Simulation summary

Cu2Ga4P2Se3S (space group C2); DD-RSH-CAM; calculated E_gap 1.62 eV
RuCo2Ag (space group P3m1); r²SCAN; magnetic moment per atom 0.85 μB per atom
AuPtCaSr (space group F-43m); LDA; density of states within about 0.2 eV of the Fermi energy 0.473 states/eV per atom; ⟨vF⟩ 6.753 10⁵ m/s; shear modulus (VRH average) 31.39 GPa; Young's modulus (Voigt–Reuss–Hill average) 82.36 GPa; C11 107.7 GPa; C12 55.69 GPa
wurtz-stannite Cu2MgSiS4, Ni replacing Mg (Ni_Mg), 1 in every 4 substituted; LMBJ; calculated largest energy gap near the Fermi level 1.637 eV; calculated energy gap between occupied and unoccupied states 0.744 eV [experiment: undoped Cu2MgSiS4 (orthorhombic, Pmn21): band gap 3.2 eV]